Crystal  Symmetry  System  Functional  Remark  Result
cubic NaYCo₄O₈  F-43m  -1% (001) biaxial strain  PBEsol  doubtful  CBM effective mass 0.99 m_0
rhombohedral Zr₄NbCN₄  R3m  +3.6% biaxial (0001) strain at constant perpendicular cell length  PBEsol  -  strain energy per atom 55.41 meV/atom; ⟨σ∥⟩ (tension positive) 19.64 GPa
orthorhombic Re₃MoO₁₂  Pmmm  -  r2SCAN  doubtful: two programs disagree under PBEsol  formation enthalpy -1.77 eV/atom
USbS  P4/nmm  -  LDA (VWN)  -  net magnetic moment μ 0.82 Bohr magnetons per atom
Ru2CoPt4Ti  P4/mmm  -  r2SCAN  not the ground state  theoretical density 15.76 g cm⁻³; mean nearest-neighbour distance 2.700 Å; lattice parameter along the a axis 3.819 Å; lattice constant c 7.871 Å; average nearest-neighbor distance at the 12-coordinate Ti site 2.734 Å
Ni3Pd3Ga2  Pmmm  -  MACE-MPA-0 (machine-learned potential)  -  V/N 13.3 Å^3/atom
trigonal HfMoSi₂C₄  P3m1  -  r2SCAN  -  bulk modulus B 195 GPa
rhombohedral ordered Sn₀.₅Ge₀.₂₅Si₀.₂₅  R-3m  -1.2% (11-20) biaxial strain  r2SCAN  doubtful  strain energy per atom 2.785 meV/atom
trigonal In₂AlN₂Sb  P3m1  -  PBEsol  -  formation enthalpy -0.13 eV/atom
monoclinic Li₅BiO₅  C2/m  -  HSE06  -  calculated lowest direct bandgap 3.514 eV
trigonal CoIr₂In₃  P-3m1  -  HSEsol  -  calculated band gap 0.00 eV
tetragonal Ta₈Cr  I4/mmm  -  MACE-MPA-0 (machine-learned potential)  -  formation enthalpy 0.02 eV/atom
tetragonal Pd₈Ge  I4/mmm  -  r2SCAN+rVV10  -  V/N 14.6 Å^3/atom
monoclinic MgZnSn₂P₄O₁₆  C2/m  -  PBEsol  -  CBM effective mass 0.47 m_0
tetragonal Hf₅Mn₄Ru  P4/mmm  -  HISS  doubtful: it relaxed to a cell whose proportions differ from the given one's by over 8%  calculated band gap 0.00 eV
trigonal ZrP₂O₆H₂  P-3m1  +1.6% (0001) biaxial strain  HSE06+D3  -  calculated band gap 5.91 eV